{"formula": "monoclinic Cs₂Au₂Tl", "sg": "C2/c", "xc": "DFT (r2SCAN)", "volume [Å³/atom]": 36.5}
{"formula": "orthorhombic YAgAu₂", "sg": "Pmmn", "xc": "DFT (r2SCAN)", "volume [Å³/atom]": 20.0}
{"formula": "triclinic Ag₃(CO₃)₂", "sg": "P1̄", "xc": "r2SCAN+rVV10", "volume [Å³/atom]": 12.6}
{"formula": "tetragonal MgTaPd₆", "sg": "P4/mmm", "xc": "DFT (r2SCAN)", "volume [Å³/atom]": 15.2}